DFT results

## La₂Rh₄FeAs₃ (space group #115)
r²SCAN+SOC results
net magnetization: 0.29 μB per atom

## Co4P6N12O (space group I-43m)
BEEF-vdW results
remark: not the ground state
net magnetization: 0.52 μB per atom